Simulation summary

| Crystal | Symmetry | System | Functional | Remark | Result |
|---|---|---|---|---|---|
| hexagonal SnMoS4 (tin molybdenum sulfide) | P-6m2, hexagonal | uniaxial [0001] strain of +1.5% | PBE+D3(BJ) | - | E_strained − E_unstrained 0.476 meV atom⁻¹; uniaxial tensile stress (negative in compression) 0.663 GPa |
| trigonal intermetallic FePtNi | P3m1, trigonal | (11-20)-plane biaxial strain: -0.8% | MACE-MPA-0 (machine-learned potential) | - | E_strained − E_unstrained 1.784 meV atom⁻¹; half-trace of the in-plane stress tensor (compression negative) -2.693 GPa |
| rhombohedral Al3GaO6 (aluminum gallium oxide) | R-3, rhombohedral | (0001) plane strained biaxially by +2%, remaining dimensions unchanged | PET-MAD-S 1.6 (machine-learned potential) | - | E_strained − E_unstrained 12.73 meV atom⁻¹; half-trace of the in-plane stress tensor (compression negative) 11.11 GPa |
| rhombohedral Ga7N4P3 | R3m, rhombohedral | +3% strain along [0001], no Poisson relaxation | PBEsol | - | E_strained − E_unstrained 9.920 meV atom⁻¹; uniaxial tensile stress (negative in compression) 7.069 GPa |
| ScInYGaN4 | P2/m | +1.6% uniaxial strain along [100] | PBEsol | - | E_strained − E_unstrained 2.406 meV atom⁻¹; uniaxial tensile stress (negative in compression) 4.178 GPa |
| monoclinic SiGe5N8 | Pm, monoclinic | (001)-plane biaxial strain: -0.8% | PBEsol | - | E_strained − E_unstrained 2.056 meV atom⁻¹; half-trace of the in-plane stress tensor (compression negative) -2.962 GPa |
| orthorhombic HfGeO4 | Cmmm, orthorhombic | (001)-plane biaxial strain: +1.5% | PBE | - | E_strained − E_unstrained 5.469 meV atom⁻¹; half-trace of the in-plane stress tensor (compression negative) 5.014 GPa |
| orthorhombic Na4Cr4PAs3 | Pmm2, orthorhombic | uniaxial [001] strain of +1.6% | PBE | doubtful: it includes the strain energy of another functional's geometry | E_strained − E_unstrained 0.501 meV atom⁻¹ |
| SnSe | - | sheet, -0.75% biaxial strain in its plane | PBE | - | E_strained − E_unstrained 1.240 meV atom⁻¹; avg. in-plane σ2D (tension > 0) -0.569 N/m |
| 4H-SiC | - | (0001)-plane biaxial strain: +1.5% | PBE | - | E_strained − E_unstrained 8.192 meV atom⁻¹; half-trace of the in-plane stress tensor (compression negative) 8.172 GPa |
| Nd2O3 | P-3m1 | +1% biaxial strain in the (0001) plane | PET-OMat-S (machine-learned potential) | - | E_strained − E_unstrained 2.111 meV atom⁻¹; half-trace of the in-plane stress tensor (compression negative) 2.180 GPa |
| trigonal intermetallic Au3CuSn4 | P-3m1, trigonal | +2.4% strain along [1-100], no Poisson relaxation | PET-MAD-S 1.6 (machine-learned potential) | - | E_strained − E_unstrained 4.009 meV atom⁻¹; uniaxial tensile stress (negative in compression) 2.384 GPa |
| PbSnSeTe | P4/mmm | -1% uniaxial strain along [110] | PBEsol | - | E_strained − E_unstrained 1.378 meV atom⁻¹; uniaxial tensile stress (negative in compression) -1.422 GPa |
| orthorhombic Na2ZnGe (sodium zinc germanide) | Cmcm, orthorhombic | strained +3.6% in shear between [010] and [100] | PET-MAD-S 1.6 (machine-learned potential) | - | E_strained − E_unstrained 0.950 meV atom⁻¹; shear component of the stress tensor 0.375 GPa |
| trigonal Nb2Mo2S5Se3 | P3m1, trigonal | (0001)-plane biaxial strain: +0.8% | r²SCAN+D3(BJ) | - | E_strained − E_unstrained 1.707 meV atom⁻¹; half-trace of the in-plane stress tensor (compression negative) 1.901 GPa |
| monoclinic Sr2AlTaO6 (strontium aluminum tantalum oxide) | C2/m, monoclinic | +3% strain along [010], no Poisson relaxation | PBEsol | - | E_strained − E_unstrained 10.01 meV atom⁻¹; uniaxial tensile stress (negative in compression) 9.156 GPa |
| trigonal Ga2AlP2As | P3m1, trigonal | uniaxial [1-100] strain of -1% | PBE | - | E_strained − E_unstrained 0.865 meV atom⁻¹; uniaxial tensile stress (negative in compression) -1.202 GPa |
| hexagonal diamond Si | P6_3/mmc, hexagonal | (0001) plane strained biaxially by +3.6%, remaining dimensions unchanged | spline MEAM (force field) | - | E_strained − E_unstrained 40.15 meV atom⁻¹; half-trace of the in-plane stress tensor (compression negative) 8.433 GPa |
| monoclinic intermetallic Fe2Ni | C2/m, monoclinic | (001)-plane biaxial strain: -1% | MEAM (force field) | - | E_strained − E_unstrained 1.603 meV atom⁻¹; half-trace of the in-plane stress tensor (compression negative) -2.242 GPa |
| hexagonal intermetallic Co2Al5 | P6_3/mmc, hexagonal | (0001)-plane biaxial strain: +3% | PET-OMAD-S (machine-learned potential) | - | E_strained − E_unstrained 18.44 meV atom⁻¹; half-trace of the in-plane stress tensor (compression negative) 6.883 GPa |
| cubic AgAl5Se8 (silver aluminum selenide) | F-43m, cubic | (001)-plane biaxial strain: -4.5% | MACE-MPA-0+D3(BJ) (machine-learned potential) | - | E_strained − E_unstrained 14.64 meV atom⁻¹; half-trace of the in-plane stress tensor (compression negative) -2.667 GPa |
| LaSb2 | Cmcm | -0.5% biaxial strain in the (001) plane | CHGNet 0.3.0 (machine-learned potential) | doubtful: it relaxed to a cell whose proportions differ from the given one's by over 8% | E_strained − E_unstrained 0.249 meV atom⁻¹; half-trace of the in-plane stress tensor (compression negative) -0.254 GPa |
| HfSnSe2Te2 | - | sheet, +2.4% biaxial strain in its plane | PBE | - | E_strained − E_unstrained 9.535 meV atom⁻¹; avg. in-plane σ2D (tension > 0) 1.372 N/m |
| orthorhombic HfZr3O8 (hafnium zirconium oxide) | Amm2, orthorhombic | (010) plane strained biaxially by +3%, remaining dimensions unchanged | PBEsol | doubtful | E_strained − E_unstrained 21.65 meV atom⁻¹ |
| cubic NaBaTiBiO6 | F-43m, cubic | uniaxial [001] strain of -2% | PET-OMAD-S (machine-learned potential) | - | E_strained − E_unstrained 4.321 meV atom⁻¹; uniaxial tensile stress (negative in compression) -5.415 GPa |
| HfSSe | - | sheet, ε_biax = -0.5% in plane | PBEsol | - | E_strained − E_unstrained 0.655 meV atom⁻¹; avg. in-plane σ2D (tension > 0) -0.482 N/m |
| TiW3 | C2/m | +2% uniaxial strain along [010], other dimensions held | PET-OMat-S (machine-learned potential) | - | E_strained − E_unstrained 6.638 meV atom⁻¹; uniaxial tensile stress (negative in compression) 6.474 GPa |
| rhombohedral GeSi3C | R3m, rhombohedral | (0001)-plane biaxial strain: +2.4% | MACE-MPA-0 (machine-learned potential) | - | E_strained − E_unstrained 9.159 meV atom⁻¹; half-trace of the in-plane stress tensor (compression negative) 3.583 GPa |
| tetragonal CdHgSe2 (cadmium mercury selenide) | P-4m2, tetragonal | (001)-plane biaxial strain: +0.5% | revPBE | - | E_strained − E_unstrained 0.157 meV atom⁻¹; half-trace of the in-plane stress tensor (compression negative) 0.167 GPa |
| W2MoO9 | Cmmm | -0.5% biaxial strain in the (001) plane | MACE-MPA-0 (machine-learned potential) | - | E_strained − E_unstrained 1.007 meV atom⁻¹; half-trace of the in-plane stress tensor (compression negative) -2.086 GPa |
| monoclinic RuFeTe4 (ruthenium iron telluride) | P2/m, monoclinic | +2% strain along [010], no Poisson relaxation | MACE-MPA-0 (machine-learned potential) | - | E_strained − E_unstrained 5.054 meV atom⁻¹; uniaxial tensile stress (negative in compression) 3.552 GPa |
| CoNi3Si8 | Pmmm | +0.75% biaxial strain in the (001) plane | PET-OMat-S (machine-learned potential) | - | E_strained − E_unstrained 0.941 meV atom⁻¹; half-trace of the in-plane stress tensor (compression negative) 1.531 GPa |